Calculated properties

crystal & system & method & remark & result \\
\hline
clean Ru(0001) & surface Ru atom (bonded to H and 9 Ru; level with the adsorbate-free surface's top heavy atom; one of 2 alike) beside the adsorbed product of the step EtSH → SEt* + H* (EtSH dissociates at a bond to H), at a coverage of 0.99/nm² & PBEsol ΔSCF on r2SCAN+rVV10 geometries & its lab check passed, but had no case like this; the product may have lower forms & E$_B$(Ru 3d5/2) (E$_F$ = 0, calibrated to one experimental line) 279.69 eV; Ru 3d5/2 BE shift from the substrate signal -0.30 eV \\
clean (110)-oriented RuAl surface & surface Ru atom (bonded to H, 6 Al and 4 Ru; level with the adsorbate-free surface's top heavy atom) beside reacted HCl (split into Cl (on Al and Ru) and H (on Ru)), at a coverage of 1.00/nm² & PBEsol ΔSCF on r2SCAN+rVV10 geometries & its lab check passed, but had no case like this; its calibration, in a metal, may not carry over; other products may be lower & E$_B$(Ru 3d5/2) (E$_F$ = 0, calibrated to one experimental line) 278.62 eV \\